compound  space group  case  method  remark  result
orthorhombic MnAu5Cu2  Pbam  neutral antisite Mn on the Au sublattice (site 2 of 3), 32-atom cell, chemical potentials of the pure elements  DFT-PBEsol  -  E_form 0.35 eV
matlockite-type BaFCl  P4/nmm  (100) surface, 4.4 Å film  hybrid DFT (HSE06)  -  computed electronic band gap 6.74 eV
trigonal Mg6Se2STe3  P31m  -  DFT-PBEsol  -  computed electronic band gap 1.62 eV
(010)-oriented monoclinic LaAuS2 surface  C2/m  6.9 Å thick film  r2SCAN+D3(BJ)  -  E_surf 0.70 J/m^2
(110)-oriented tetragonal MnAlSi surface  I4mm  6.4 Å thick film  DFT-PBEsol  -  E_surf 2.03 J/m^2
(11-20)-oriented rhombohedral La2Y3 surface  R-3m  7.2 Å thick film  r2SCAN+SOC  -  density of states N(E) averaged over approximately E_F ± 0.2 eV 1.522 states/eV per atom
orthorhombic Cd4PbSn3S8  Pmm2  -  SCAN+rVV10  doubtful: it includes the strain energy of another functional's geometry  formation energy referenced to the Pmm2 phases of Pb5Sn3S8 and Cd5Sn3S8 4.984 meV per atom
Co  -  (0001) film, about 15 Å thick, with Ni for the outermost Co  DFT-PBEsol  -  vacuum work function 5.05 eV
Zr4VCN4  I4mm  (110) surface, 6.8 Å film  r2SCAN+rVV10  -  magnetization M 0.14 μB/atom
IrSbAs  -  thin film exposing the (001) face, approximately 9 Å thick, indexed in the unit cell of the ordered structure  HSE12  -  computed electronic band gap 0.00 eV
Ge4Se3Te  Pm  neutral Se vacancy (site 1 of 3), 32-atom cell, from the pure elements  vdW-DF  doubtful: it includes the strain energy of another functional's geometry  E_form 1.84 eV
hexagonal TiCr6P4  P-6m2  neutral interstitial H, 33-atom supercell  MS0  doubtful  total magnetization of the cell 17.12 Bohr magnetons